Within DFT (PBEsol), Li2SnGeSe4 in Cm is found to have an average electronic part of the relative permittivity of 10.02 and an orientationally averaged refractive index in the long-wavelength limit of 3.166.

Within r2SCAN meta-GGA, Rb2CaThO4 in P2/m (+1.2% biaxial strain in the (010) plane) is found to have a lattice parameter a of 6.248 Å, a b-axis lattice constant of 3.640 Å, a lattice constant c of 6.928 Å, a density of 5.606 g/cm^3, an average distance from each atom to its closest neighbor of 2.499 Å and a smallest first-neighbour distance of thorium of 2.290 Å.